hexagonal RaReH9 (space group No. 194) by r²SCAN => volume 11.0 Å³/atom
trigonal CuAsSe (space group No. 164) by r²SCAN => electrons per atom (filled shells, Cu 3d) 9.7, band centre from the Fermi level (filled shells, Cu 3d) -2.87 eV, electrons per atom (filled shells, As 4s) 1.8, band centre from the Fermi level (filled shells, As 4s) -11.64 eV, electrons per atom (filled shells, As 4p) 3.3, band centre from the Fermi level (filled shells, As 4p) -4.26 eV